Calculated properties

V_O near the HfO2/GaN(0001) interface (a-HfO2/GaN(0001) Ga-face, interface 1, 0.8 Å into the a-HfO2) was studied in HISS (remark: one site in one model; one charge is only metastable; the glass itself may hold the carrier; the same calculation in HSE06 missed its lab check), where its transition level above valence band of GaN (-1/-2) equals 4.80 eV.
Within TASK, a missing nitrogen atom with 2 added hydrogen atoms near the interface of Si3N4 with the polar faces of GaN (a-Si3N4/GaN(0001) Ga-face, interface 1, 1.5 Å into the a-Si3N4) (remark: one site in one model; a metastable level in HSE06; its rebonding leaves an atom further out short of a bond; the same calculation in HSE06 missed its lab check) is found to have a transition level above valence band of GaN (+1/0) of 2.95 eV and a transition level above valence band of GaN (0/-1) of 1.72 eV.
Within r2SCAN meta-GGA, an O vacancy with 2 N in place of 2 O beside it near the interface of Al2O3 on GaN(0001) (a-Al2O3/GaN(0001) Ga-face, interface 1, 0.8 Å into the a-Al2O3) (remark: one site in one model; a metastable level in HSE06; the glass itself may hold the carrier; involves a charge at which two N have bonded as N2 or its anion; the defect moves or rebonds away from this site; includes a wider rearrangement of the stack; the same calculation in HSE06 missed its lab check) is found to have a transition level above valence band of GaN (+3/+2) of 0.78 eV and a transition level above valence band of GaN (+2/+1) of 0.83 eV.
the V_Ga-H complex near the interface of Al2SiO5 on GaN(0001) (3.5 Å into the GaN from its (0001) gallium-face interface with Al2SiO5 (interface 1)) was studied in TASK (remark: one site in one model; a metastable level in HSE06; a broken-symmetry spin state; the same calculation in HSE06 missed its lab check), where its transition level above valence band of GaN (+1/0) equals 0.08 eV.
interstitial H near the interface of pseudomorphic Al0.5Ga0.5N on GaN(0001) (6.3 Å into the Al0.5Ga0.5N from interface 1, the Ga face, (0001), of GaN against Al0.5Ga0.5N, bonded to 1 Ga + 1 N at charge +1, bonded to 2 Al + 1 Ga at charge -1) was studied in r2SCAN meta-GGA (remark: one site in one model; its depth differs with its charge; the same calculation in HSE06 missed its lab check), where its transition level above valence band of GaN (+1/-1) equals 2.21 eV.
Within r2SCAN meta-GGA, an N vacancy with added Cl near the SiO2/GaN(1-100) interface (0.5 Å deep in GaN, measured from interface 1) (remark: one site in one model; includes a wider rearrangement of the stack; its depth differs with its charge; the same calculation in HSE06 missed its lab check) is found to have a transition level above valence band of GaN (+2/0) of 1.76 eV.
an N vacancy with added 2 H near the interface of pseudomorphic Al0.25Ga0.75N on GaN(0001) (1.6 Å into the GaN from its (0001) gallium-face interface with Al0.25Ga0.75N (interface 1)) was studied in HISS (remark: one site in one model; the same calculation in HSE06 missed its lab check), where its transition level above valence band of GaN (+1/-1) equals 3.81 eV.